Computed values

Task: estimate the B2GP-PLYP-D3(BJ)//ωB97X-D3(BJ) result for the gas-phase dissociative ionization e⁻ + Rh(hfac)(C2H4)2 → Rh(hfac)(C2H4)⁺ + C2H4 + 2 e⁻ (hfac: hexafluoroacetylacetonato) (remark: not checked against measurements).
Answer: thermodynamic threshold energy at 0 K 10.08 eV

Q: What does rev-vdW-DF2 give for CH3* on CH2CHCH2-precovered Rh(111), 3.0 CH2CHCH2 nm⁻² (slab area 1.01 × 10⁻¹⁴ cm² per cell)?
A: The net charge of the adsorbed species by Bader analysis is -0.18 e, the change in work function due to adsorption is 0.09 eV and the harmonic ν_max of the adsorbate is 2996 cm^-1.

Q: What does r2SCAN+rVV10 give for the reaction O-H* + Ru(EtCp)2 → O-Ru(EtCp)* + EtCpH (Ru(EtCp)2 = bis(ethylcyclopentadienyl)ruthenium) at a full inhibitor layer of bis(dimethylamino)dimethylsilane (bound by SiMe2(NMe2)2 + H* → SiC4H12N* + C2H7N; 0.7 per nm²) on methylated amorphous SiO2 with 2.8 Si-CH3/nm² and 1.4 OH/nm² (model of SiOCH) (1.45 nm² of surface per supercell) (remark: not checked against measurements; an unconfirmed saddle; one patch of a glass that a learned potential made; the slab may have a lower form)?
A: The E_TS relative to the separated reactants is 1.71 eV, the barrier height measured from the adsorbed state is 2.47 eV and the change in transition-state energy due to the inhibitor (inhibited − uninhibited, most favorable site on each) is 0.52 eV.

Q: What does r2SCAN+rVV10 give for tetragonal (P42/nmc) Hf0.5Zr0.5O2 with uncompensated vacancies on 1.56% of the O sites (clamped to the polar phase's (111) plane at 0% biaxial strain, in its own lowest orientation, one quasi-random Hf16Zr16O63 cell) (remark: not checked against measurements)?
A: The mean optical dielectric constant is 5.11.

Q: What does B2GP-PLYP-D3(BJ)//ωB97X-D3(BJ) give for the gas-phase dissociative ionization e⁻ + Si(OMe)3(OiPr) → Si(OMe)3⁺ + OiPr + 2 e⁻ (remark: not checked against measurements)?
A: The thermodynamic threshold energy at 0 K is 11.40 eV.

Task: estimate the PBEsol + SOC + Landauer transport result for the bcc W(110)/F/bcc W(110) junction with 12.3 F atoms per nm² (from bottom to top, no twist between close-packed directions) (remark: the same calculation in r2SCAN missed its lab check on sharp joins of pure metals; an idealized interface).
Answer: specific resistance 3.52 fΩ m², electron reflection coefficient R (mean) 72.4 % and ballistic Landauer conductance per unit area 0.2058 ×10¹⁵ S/m²

Q: What does r2SCAN give for a Sc_Ce center in cubic CeO2?
A: The Q_Bader(Sc), q = +2 is 2.13 e, the Q_Bader(Sc), q = +1 is 2.13 e and the Q_Bader(Sc), q = -1 is 2.16 e.

Q: What does LDA give for Ce-alloyed polar Pca2₁ ZrO2 with Ce on 6.25% of cation sites ((001) thin film, in-plane biaxial strain +1%, one Zr30Ce2O64 quasirandom supercell, homogeneous ferroelectric switching along the Pbcm path in which O²⁻ penetrates the cation planes) (remark: not checked against measurements)?
A: The ferroelectric switching energy barrier is 131.1 meV per formula unit, the energy difference between the reversed and initial states at fixed dopant positions is -0.1 meV per formula unit and the switched charge density along c divided by two (P_s) is 68.7 μC/cm².

Task: estimate the r2SCAN result for an O atom (bonded to 1 Ga and 2 Zn at 1.80 to 1.95 Å) in low-density amorphous structure of InGaZnO4 at 5.24 grams per cubic centimetre (pristine structure from quench run 3) (remark: such values missed their lab check; a learned potential made the glass; the sign means little, as η is near 1).
Answer: nuclear quadrupole coupling constant C_Q of ¹⁷O -3.62 MHz and asymmetry parameter η of the electric field gradient tensor 0.97

Task: estimate the HSE06 on r2SCAN geometries result for an H atom (neighbours Ga at 1.58 Å (which has 3 O), In at 2.01 Å (5 O); nearest O at 2.49 and 2.53 Å) at an O vacancy holding two H (charge +2; as one H on metal and a hydroxyl; the missing O was bonded to 1 In and 2 Ga; nearest metals Ga at 1.6 Å, In at 2.1 Å, Ga at 2.7 Å, Ga at 3.0 Å and In at 3.2 Å) in a-InGaO (In:Ga = 1:1) (remark: such values missed their lab check, which had only other elements; a learned potential made the glass).
Answer: nuclear quadrupole coupling constant C_Q of ²H 0.083 MHz and asymmetry parameter η of the electric field gradient tensor 0.25

Task: estimate the PBE0-D3(BJ) result for gaseous Lu(OMe)3.
Answer: Lu-L bond length (L bound through O) 1.989 Å, IAO atomic charge at the Lu center 1.39 e and q(Lu) of the central atom from Bader analysis 2.22 e

Task: estimate the ωB97M-V//r2SCAN+rVV10 result for MoO2Cl2 adsorbed on a full inhibitor layer of butylamine (bound by BuNH2 + OH* → C4H10N* + H2O; 3.6 per nm²) on amorphous Al2O3 with 7.2 OH per nm² (1.11 nm² cell) (remark: not checked against measurements; one patch of a glass that a learned potential made; the slab has a lower form).
Answer: molecular ΔE_ads (negative for binding) -1.02 eV

Q: What does rev-vdW-DF2 give for a single Pt adatom on monolayer WSe2 (unreacted with the surface) (remark: the same calculation in r2SCAN+rVV10 missed its lab check; the program warned about an electronic state)?
A: The energy required to remove the adatom from the surface to vacuum as a free atom is 2.67 eV.

Q: What does PBEsol give for wz-ZnO with a cation-site Be concentration of 25% (zero pressure, one Zn36Be12O48 SQS, single-domain state) (remark: not checked against measurements; functionals disagree widely)?
A: The piezoelectric coefficient e33 is 1.06 C m⁻².

Task: estimate the rev-vdW-DF2 result for the decomposition of surface-bound CF3C(O)CC(O)CF2O to surface-bound CF3C(O)CC(O)CFO and fluorine adatom on Cu(111) (remark: this method missed its lab check).
Answer: E_a from the adsorbed reactant 0.25 eV

Q: What does DD-PBE0 give for H at an interstitial site in amorphous In-Ga oxide (In:Ga = 3:1 at. ratio) (180-atom supercell, sample 4) (remark: a learned potential made the glass; not checked against measurements)?
A: The position of the (+1/-1) defect level below the bottom of the conduction band (energetically most favourable site for each charge, hydride centres only at -1) is -0.78 eV and the (+1/-1) charge transition level below the conduction band minimum, between the most stable site of each charge state is -0.60 eV.

Q: What does transition-state theory on optB88-vdW//r2SCAN+rVV10 (no better than guessing on published processes) give for the initial uptake of tricarbonyl(trimethylenemethane)ruthenium after the inhibitor trimethoxy(propyl)silane (100 Pa; a full layer wherever it stays) on bare Ru(0001) versus hydroxylated monoclinic ZrO2(-111), with 4.5 bridging OH per nm² (precursor partial pressure 10 Pa) (remark: r2SCAN+rVV10 missed its lab check on sticking probabilities; first steps on ideal surfaces, not a film's selectivity; this approach missed its lab check on selectivity; uptake on Ru(0001) may be too high; uptake on ZrO2 may be too low)?
A: The log10[uptake rate on Ru(0001) / uptake rate on ZrO2] at 150 °C is 33.6, the log10[uptake rate on Ru(0001) / uptake rate on ZrO2] at 250 °C is 27.1 and the log10[uptake rate on Ru(0001) / uptake rate on ZrO2] at 350 °C is 22.6.

Task: estimate the LAK result for LaZn5 (P6/mmm) (r2SCAN structure).
Answer: a-axis ρ₀λ figure of merit in the constant-mean-free-path approximation 20.1 ×10⁻¹⁶ Ω m², resistivity–mean free path product for transport along c, constant-λ approximation 14.3 ×10⁻¹⁶ Ω m² and resistivity-mean free path product ρλ in the constant-λ approximation (from the orientationally averaged conductivity) 17.7 ×10⁻¹⁶ Ω m²

Task: estimate the B2GP-PLYP-D3(BJ)//ωB97X-D3(BJ) result for gaseous MoCp(CO)2⁺ (triplet, cation of: dicarbonyl(cyclopentadienyl)molybdenum) (remark: a ground state's spin is unsure).
Answer: electronic energy of the quintet relative to the triplet 0.62 eV

Task: estimate the r2SCAN result for the Cl_O-H_i associate in monoclinic ZrO2 (P2_1/c) (lowest-energy configuration for each charge state) (remark: not checked against measurements).
Answer: V_rel (q = 0) 5.5 Å³, biaxial strain coefficient of the formation energy, (001) plane, tensile strain positive, charge state q = 0 -193 meV/% and formation energy change per unit tensile strain under [100] uniaxial stress, defect charge 0 -29 meV/%

Task: estimate the rev-vdW-DF2 result for the surface step CH3CH(CH3)C(CH3)CH3(ads) → CH3C(CH3)C(CH3)CH3(ads) + H(ads) on CsCl-structured RuSi(110) with mixed Ru/Si termination (remark: this method missed its lab check).
Answer: E_a from the adsorbed reactant 0.32 eV

Task: estimate the transition-state theory on optB88-vdW//r2SCAN+rVV10 result for the reaction N-H* + Hf(OiPr)4 → N-Hf(OiPr)3* + iPrOH (Hf(OiPr)4 = tetraisopropoxohafnium) at a full inhibitor layer of acetic acid (bound by AcOH + NH2* → C2H3O2* + NH3; 4.3 per nm²) on amorphous Si3N4, surface groups: 4.3 NH2/nm² + 4.3 NH/nm² (1.16 nm² periodic slab, gas held at 10 Pa) (remark: not checked against measurements; crowded by its periodic images; its edge-sharing tetrahedra may be unusually reactive; one patch of a glass that a learned potential made; the slab has a lower form; with estimated vibrations).
Answer: Arrhenius E_a of the reaction from the adsorbed state at 250 °C 1.66 eV and log10[k(250 °C)/s⁻¹] for the adsorbed precursor state reacting -2.9

Q: What does r2SCAN+rVV10 give for a top Ni atom (originally bonded to 5 Cl) carrying 1 OCH3 (the surface has 1 Cl fewer) on NiCl2(10-14) slab (periodic surface cell, 1.44 nm² in area)?
A: The net Bader charge on the Ni atom is 1.15 e, the sum of the Bader charges of the ligands is -0.59 e, the outward relaxation of the Ni atom is -0.10 Å, the smallest bond length linking the nickel atom to the surface is 2.28 Å and the residual coordination number of the Ni atom to the surface is 4.

Task: estimate the rev-vdW-DF2 on r2SCAN+rVV10 geometries result for one Ga atom on a substrate-free 1T-TiS2 single layer with an isolated S vacancy in the upper atomic plane of S (remark: the same calculation in r2SCAN+rVV10 missed its lab check).
Answer: maximum binding energy over all sites, relative to the free atom (positive = bound) 2.87 eV, energy at the penetration transition state, referenced to the free atom -0.52 eV, energy of the most strongly bound site measured from the adatom state on the pristine sheet 0.07 eV and relative energy of the pass-through transition state (zero: adatom on pristine sheet) 2.43 eV

Task: estimate the harmonic transition-state theory on r2SCAN+rVV10//rev-vdW-DF2 result for the reaction Al(acac)* → Al* + acac* on Al/Sc-terminated Al3Sc(111) (acac: acetylacetonate) (remark: the same calculation in rev-vdW-DF2 missed its lab check on barriers; DFT didn't follow the whole path).
Answer: 200 °C forward rate constant, log10(k/s⁻¹) 0.9, 300 °C forward rate constant, log10(k/s⁻¹) 2.7, 400 °C forward rate constant, log10(k/s⁻¹) 4.1 and base-10 logarithm of the per-site reverse rate constant in s⁻¹ at 300 °C and unit coverages 2.1

Q: What does r2SCAN-D4//PBE0-D3(BJ) give for the gas-phase reaction MoCl6 + NH3 → MoCl5(NH2) + HCl (remark: not checked against measurements)?
A: The ΔH_rxn at 298 K is 9.9 kJ/mol.

Q: What does rev-vdW-DF2 + harmonic transition-state theory give for diffusion of subsurface C toward the Al/Co-terminated CoAl(110) surface (from the preferred subsurface site in the top 2.15 Å to the preferred adsorption site, at 1.5 C atoms per nm²) (remark: not checked against measurements)?
A: The lg(k/s⁻¹) at 200 °C is 6.5, the lg(k/s⁻¹) at 300 °C is 7.6 and the lg(k/s⁻¹) at 400 °C is 8.4.

Q: What does r2SCAN give for an O vacancy near the interface of amorphous Al2O3 on amorphous InGaZnO4 (2.0 Å into the amorphous Al2O3 from interface 1, at a site bonded to 2 Al + 1 In) (remark: one site in one model; one charge is only metastable; a lower structure may be missing; the same calculation in HSE06 missed its lab check)?
A: The +2/+1 CTL referenced to the VBM of amorphous InGaZnO4 is 2.47 eV and the +2/0 CTL referenced to the VBM of amorphous InGaZnO4 is 2.01 eV.

Task: estimate the PBEsol result for Si on Hf's site in monoclinic HfO2 (P21/c) (neutral, Si relaxed off the site).
Answer: shortest Si–O distance among the neighbors of Si and of its initial site 1.66 Å, Si–O distance for the 2nd nearest O atom among the neighbors of Si and of its initial site 1.69 Å, d(Si–O) for the 3rd–4th closest O atoms among the neighbours of Si and of its original site 1.74 Å, 5th shortest Si···O contact distance among O atoms adjacent to Si or to its initial position 2.55 Å, 6th shortest Si···O contact distance among O atoms adjacent to Si or to its initial position 2.66 Å and 7th shortest Si···O contact distance among O atoms adjacent to Si or to its initial position 2.87 Å

Q: What does B2GP-PLYP-D3(BJ)//ωB97X-D3(BJ) give for the gas-phase dissociative electron attachment e⁻ + InCl2(OPh) → InCl(OPh)⁻ + Cl (remark: not checked against measurements)?
A: The thermodynamic threshold energy at 0 K is 0.16 eV.

Q: What does r2SCAN+rVV10 give for a 4-atom Cu cluster on Ta(110) (lowest flat-lying form)?
A: The minimum Cu-Cu interatomic distance in the cluster is 2.65 Å, the distance to the nearest surface Ta atom is 2.56 Å, the total Bader charge of the cluster is -1.70 e, the total Hirshfeld spin moment of the cluster is 0.0 Bohr magnetons and the cluster–support adhesion energy, E_adh (gas-phase cluster fixed in the adsorbed geometry as reference, positive for binding) is 12.61 eV.

Task: estimate the optB88-vdW//rev-vdW-DF2 result for the reaction Ru(Cp)* → Ru* + (Cp)* on Ru(10-15) (remark: this method puts whole depositions too far uphill).
Answer: ΔE_rxn (species adsorbed separately) 0.31 eV